Crystal	Space group	Case	Method	Remark	Lowest stable charge [e]
monoclinic hafnium oxide	No. 14	substitutional W impurity at the Hf site adjacent to an O vacancy (WHf–VO)	DFT-HSE06	some electrons of W_Hf–v_O(-3) may be the host's own; shallow levels aren't counted	-3
alpha-alumina	-	O self-interstitial adjacent to an O self-interstitial (O$_{i}$–O$_{i}$)	DFT-HSE06	O_i–O_i(-4) may not be converged; shallow levels aren't counted	-4